DFT results

crystal & symmetry & functional & result & experiment \\
\hline
orthorhombic Sr$_{2}$CeO$_{4}$ (distrontium cerate) & Pbam, no. 55 & r²SCAN & density 5.51 g/cm³; energy above competing phases -36 meV/atom; cohesive energy 6.04 eV/atom & - \\
CaF2-type cobalt disilicide & - & r²SCAN & density 5.09 g/cm³; energy above competing phases -82 meV/atom; cohesive energy 5.09 eV/atom; states at Fermi level 0.32 per eV per atom & density = 4.95 g/cm³ (cubic), cohesive energy = 341.1 kcal/mol, or 4.931 eV per atom (latent heat of sublimation) \\
scheelite-type yttrium orthovanadate & - & r²SCAN & density 4.78 g/cm³; energy above competing phases 23 meV/atom; cohesive energy 6.63 eV/atom & YVO4 (zircon, I41/amd): density = 4.25 g/cm³ (calculated from X-ray cell) \\
rhombohedral Er$_{2}$NiBi$_{2}$ & R3m, no. 160 & PBEsol & density 10.88 g/cm³; states at Fermi level 0.18 per eV per atom & - \\
RbKLiP & P-3m1 & r²SCAN+rVV10 & density 2.34 g/cm³; energy above competing phases 65 meV/atom; cohesive energy 2.17 eV/atom & - \\
triclinic Er$_{2}$(C$_{2}$O$_{4}$)(HPO$_{3}$)$_{2}$·4H$_{2}$O & P$\bar{1}$, no. 2 & r²SCAN & density 3.58 g/cm³; energy above competing phases 114 meV/atom & - \\
tetragonal ScCuGa$_{3}$ & I4mm, no. 107 & r²SCAN & density 6.38 g/cm³; energy above competing phases 53 meV/atom; cohesive energy 3.68 eV/atom; states at Fermi level 0.19 per eV per atom & - \\
rhombohedral NaTaO$_{3}$ (sodium tantalate) & R$\bar{3}$, no. 148 & r²SCAN & density 6.53 g/cm³; energy above competing phases 28 meV/atom; cohesive energy 6.38 eV/atom & NaTaO3 (perovskite type, Pnma): density = 7.119 g/cm³ (X-ray cell volume) \\